Simulation summary

crystal	symmetry	system	functional	mean atomic volume [A^3/atom]
ordered Sn0.125Si0.875	#146	under 3 GPa pressure	PET-OMat-S (machine-learned potential)	19.1